AlN (aluminum nitride), Al-site Co, charge state +2, free-carrier scattering neglected, defect concentration 1 × 10²⁰ cm⁻³, directionally averaged / PBEsol (partly with r²SCAN force constants) + T-matrix and Boltzmann transport (remark: the same calculation in r2SCAN missed its lab check on dopants that give free carriers; the defect's scattering is probably a little low; from a small supercell, whose images affect the defect strongly) / κ_L (300 K, defect IFC perturbation only) 217 W m⁻¹ K⁻¹